We ran r2SCAN on GdY2Mg3Ru2Pt (Amm2) and found that its avg. Bader charge (Gd) is 1.31 e, its avg. Bader charge (Y) is 1.54 e, its avg. Bader charge (Mg) is 1.44 e, its avg. Bader charge (Ru) is -2.76 e and its avg. Bader charge (Pt) is -3.18 e.